crystal	space group	system	theory	calculated band gap [eV]
Cr3CN	Cmcm, #63	-	DFT-HSE06	0.00
hafnium platinum aluminum antimonide (Hf2Pt2AlSb)	I-42d, #122	(110) surface plane, 8.8-Å-thick slab	DFT-PBEsol	0.00